Calculated properties

* V_O near the SiO$_{2}$/relaxed Si$_{0.25}$Ge$_{0.75}$(001) interface, 0.1 Å into the Si0.25Ge0.75 from interface 1, total charge 0, reaction: Si-Si + HF → Si-F + H-Si: DFT-r2SCAN (remark: one path at one site in one model; an end point may not be fully relaxed; the path dips below its start; not checked against measurements) E$_{a}$,fwd 1.73 eV